Computed values

Fe<sub>3</sub>Co<sub>3</sub>Si<sub>2</sub> (R3m, #160) was studied in r2SCAN, where its epitaxial strain on InP(001) (best simple match) equals 5.9 %.